Calculations on a C atom (bonded to H and 2 C, and to Ru of the surface) of intact adsorbed NiCp2 on clean (110) surface of RuAl (at a coverage of 1.00/nm²) with RPBE ΔSCF on r²SCAN+rVV10 geometries (remark: its lab check passed, but had no case like this; partly dissociated, with a bond stretched by over 18%) yield a C 1s binding energy (referenced to the Fermi level, calibrated to one measured line) of 283.95 eV.
Calculations on the reaction Si-O + H2O → Si-OH + H-O of one molecule with one Si-O bond in Si₃₀C₁₀O₅₅H₃₀ model of organosilicate glass (SiCOH) with a methyl-to-silicon ratio of 1:3 (at one 1.63 Å bond picked for a low product, with the attacked Si bonded to 3 O and 1 C, and the leaving O to 2 Si at an angle of 151° to the bond, in the product) with r²SCAN+rVV10 (remark: the glass is a bond-switching model) yield a distance between the attacked Si and the leaving O of 3.87 Å, a Si···O separation of the attacked centre and the guest molecule's O of 1.64 Å, an O(molecule)–H(transferred) distance of 1.77 Å and an O···H distance (leaving atom to transferred atom) of 0.98 Å.
Calculations on a surface Ru atom (bonded to 9 Ru, and to O of the adsorbate; level with the adsorbate-free surface's top heavy atom; one of 2 alike) beside intact adsorbed acetone on bare Ru(0001) (coverage 0.99 per nm²) with r²SCAN on r²SCAN+rVV10 geometries yield a ground-state Bader charge of Ru of 0.11 e and a Bader charge on core-ionised Ru, counting the hole's positive charge of -0.17 e.
Calculations on the reaction O-H* + SiMe2(nOct)(NMe2) → O-SiMe2(nOct)* + HNMe2 (SiMe2(nOct)(NMe2) = (dimethylamino)dimethyl(octyl)silane) on a-Al₂O₃ with an OH site density of 7.2 sites/nm² (10 Pa gas pressure, 2.22 nm² cell) with transition-state theory on r²SCAN+rVV10 (remark: not checked against measurements; one patch of a glass that a learned potential made; the slab has a lower form) yield a −kB d ln k_des/d(1/T) of the gaseous product at 250 °C of 0.39 eV, a log10 of the pre-exponential of the product desorption step in s⁻¹ at 250 °C of 16.2 and a log10 k_des (k_des in s⁻¹) for the gaseous product at 250 °C of 12.4.
With ωB97M-V//ωB97X-D3(BJ), we obtain for gas-phase dissociative attachment (e + TiCl(NH₂)₂ → NH₂⁻ + TiCl(NH₂)) (remark: not checked against measurements) a 0 K thermochemical limit for the reaction of 3.30 eV.
With harmonic transition-state theory on optB88-vdW//rev-vdW-DF2, we obtain for the reaction MoCl4* + Zn* → MoCl3* + ZnCl* on Mo(110) precovered with 14.3 Zn per nm² (1.12 nm² cell) (remark: the same calculation in rev-vdW-DF2 missed its lab check on clean surfaces' barriers; may be too fast, as any rise to the separated fragments isn't counted) a base-10 logarithm of the per-site forward rate constant in s⁻¹ at 200 °C and unit coverages of 7.6, a base-10 logarithm of the per-site forward rate constant in s⁻¹ at 300 °C and unit coverages of 8.6 and a base-10 logarithm of the per-site forward rate constant in s⁻¹ at 400 °C and unit coverages of 9.3.
Calculations on the reaction Si-O + NH3 → Si-NH2 + H-O of one molecule with one Si-O bond in amorphous organosilicate dielectric (SiCOH) containing one -CH3 group per silicon atom (simulated as Si₂₂C₂₂O₃₃H₆₆) (scission of a representative 1.62 Å bond, with 3 O and 1 C around the attacked silicon and 2 Si subtending 150° at the leaving oxygen) with r²SCAN+rVV10 (remark: the glass is a bond-switching model) yield a zero-point energy correction to the pre-reaction complex energy (relative to the free gas and the empty glass) of 0.06 eV, a zero-point vibrational energy (ZPVE) correction to the saddle-point energy relative to the free molecule and the gas-free glass of 0.03 eV and a ΔE_ZPE for the reaction (starting from the free gas and the empty glass) of 0.06 eV.
Calculations on CH₂CNHCH* → CH₂CNHC* + H* on Rh(111) with RPBE//rev-vdW-DF2 yield an intrinsic activation energy of the surface step, from the adsorbed reactant of 0.98 eV.